## a-InGaZnO (In:Ga:Zn = 2:1:1), Zn atom (bonded to 4 O; 2.77 Å from the defect) at interstitial H (charge +1; as a hydroxyl; nearest metals Ga at 2.3 Å, Zn at 2.5 Å, In at 2.7 Å, Ga at 2.7 Å and Zn at 2.8 Å)
HSE06 on r2SCAN geometries results
remark: such values missed their lab check; a learned potential made the glass
quadrupole coupling C_Q of ⁶⁷Zn: -31.3 MHz

## am-InGaZnO4, Ga atom (with a share of the trapped electrons; neighbours O at 1.89, 1.90 and 1.99 Å; nearest metal Zn at 2.58 Å; 1.32 Å from the defect) at an O vacancy (charge 0; the missing O was bonded to 2 Ga and 1 Zn; nearest metals Ga at 1.3 Å, Zn at 1.9 Å, Ga at 2.5 Å, Ga at 3.1 Å and Zn at 3.4 Å)
r²SCAN results
remark: such values missed their lab check; a learned potential made the glass
quadrupole coupling C_Q of ⁷¹Ga: -14.7 MHz
field-gradient asymmetry η: 0.41

## baddeleyite (ZrO2), Ti_Zr, charge -2, spin 1, about C1 symmetry, nucleus: Ti with 7 O at 2.15 to 2.35 Å, part of the defect and with the most spin
r2SCAN on HSE06 geometries results
remark: transition-metal guests' couplings missed their lab check; much of the isotropic part may be the PAW potential's error; the orbital term is left out, and may be large; in a test radical the isotropic part was over 25% off the all-electron value
isotropic ⁴⁷Ti hyperfine coupling a: 18.8 MHz

## clean (110) surface of RuAl, C atom (bonded to 3 H and N, and to Ru of the surface; one of 4 alike) of intact adsorbed Ta(NMe2)5, θ = 1.00 nm⁻²
r2SCAN on r2SCAN+rVV10 geometries results
remark: at best metastable, as a reacted form is lower
Bader charge of C (ground state): 0.25 e
Bader charge of C (with the core hole, counting its charge): -0.80 e
adsorbate's gain of Bader electrons with the core hole (which overstates the charge transfer): 0.62
range of the initial-state C 1s shifts over the like atoms (highest less lowest): 0.17 eV

## clean (0001) surface of cobalt, I atom (bonded to 3 Co of the surface; one of 2 alike) of reacted SiH2I2 (split into SiH (on Co), H (on Co) and 2 × I (on Co)), θ = 1.19 nm⁻²
PBEsol ΔSCF on r2SCAN+rVV10 geometries results
remark: its lab check passed, but had no case like this; other products may be lower
core-level I 3d5/2 binding energy (from the Fermi level, calibrated to one measured line): 619.55 eV

## β-Ga2O3 (space group C2/m), v_O, O site with Ga coordination number 4 and average bond distance 2.01 Å, supercell moment 0 μB for charge +2, 1 μB for charge +1, metastable atomic arrangement for charge +1
r²SCAN results
remark: one charge is never the lowest (negative U); this method missed its lab check
transition level above valence band (+2/+1): 2.91 eV
transition level below conduction band (+2/+1): 0.12 eV

## antiparallel bilayer of PtSe2 on ZrS2 midway between AbC AcB and AbC BaC stacking, bottom-up stacking notation, uppercase anions, strained into a commensurate 1×1 cell
DFT-LDA results
remark: not checked against measurements
energy relative to AbC AcB stacking: 24.40 meV per unit cell
interlayer spacing between the facing atomic planes: 2.964 Å
electrostatic potential step (vacuum above minus below): 46.9 mV

## C2H2 surface species on a NbSi2(10-12) slab with silicon termination
r2SCAN+rVV10//rev-vdW-DF2 results
remark: the same calculation in rev-vdW-DF2 missed its lab check on binding energies
harmonic free energy of adsorption at 10 Pa (200 °C): -1.67 eV
harmonic free energy of adsorption at 10 Pa (300 °C): -1.41 eV
harmonic free energy of adsorption at 10 Pa (400 °C): -1.15 eV